crystal, symmetry, case, theory, remark, result
Be1 Cu2 Ge1 Te4, I-4, -, PET-OMat-S (machine-learned potential), -, V/N 26.2 Å^3/atom
BaSeBr, Immm, -, M11-L, -, hole conductivity effective mass (directional harmonic mean) 2.253 m_e
B4 Ga3 P7, I-4m2, -, DFT-r2SCAN, -, formation energy from the elements -0.28 eV/atom
C1 Hf1 Nb1 Sb1, P6_3mc, -, DFT-r2SCAN, -, ab-plane electron-phonon resistivity at 300 K 21.42 micro-ohm cm; phonon contribution to the c-axis resistivity at 300 K 29.91 micro-ohm cm; e-ph coupling constant 0.276; electron MFP at 300 K 12.46 nm
Ba1 Co2 Si2, I4/mmm, -, DFT-PBEsol, without LO-TO splitting, highest-frequency Γ mode without LO–TO splitting 407 cm^-1
CuPdNi2, P2/m, -, DFT-PBEsol, -, V/N 11.8 Å^3/atom
C4 Hg1 Mg1 N4 S4, I-4, -, GW (G0W0 from HSE06), -, calculated bandgap 4.92 eV
BaSeS, Cmcm, -, vdW-DF3-opt1, -, calculated E_g (direct) 0.906 eV
Ag2 Bi1 Cl6 In1, R3, lattice parameters set to Na2InBiCl6 values, DFT-r2SCAN, -, mean nearest-neighbour (NN) spacing 2.741 Å; mean Ag-site bond distance (CN = 6) 2.810 Å
Au1 La1 Sn1, P6_3mc, -, OFR2, "doubtful: the average over energy may be far from the value at the Fermi level itself, and can even change the other way", density of electronic states g(E) within roughly 0.2 eV on either side of the Fermi level 0.218 states/eV per atom
Ag2 In2 S3 Se1, C2, -, rev-vdW-DF2, doubtful: the gap is so narrow that the bands may be inverted, CBM effective mass 0.06 m_e
Ag1 Rh2 Si1, P4/mmm, -, DFT-r2SCAN, -, density of electronic states g(E) within roughly 0.2 eV on either side of the Fermi level 0.446 states/eV per atom; ⟨v_F⟩ 5.407 10⁵ m/s; ħω_p (directional average) 5.584 eV; free-carrier plasma energy in the ab plane 6.009 eV; c-axis Drude plasma frequency 4.618 eV; orientation-averaged ρλ product 10.93 10⁻¹⁶ Ω m²
Co1 Si1 Ti1, P4/nmm, 5 GPa, DFT-r2SCAN, -, softest optical mode frequency at q = 0 (negative if unstable) 177.4 cm^-1
Al2 La1 Sc1, P4/mmm, -, DFT-r2SCAN, -, V/N 23.3 Å^3/atom
Hf1 Pt1 S6 W1, P3m1, -, r2SCAN+rVV10, -, softest optical mode frequency at q = 0 (negative if unstable) 23.34 cm^-1
As1 Cu1 Mg1, P6_3mc, -, PET-MAD-S 1.6 (machine-learned potential), -, C44 12.50 GPa; isotropic Poisson ratio (VRH) 0.286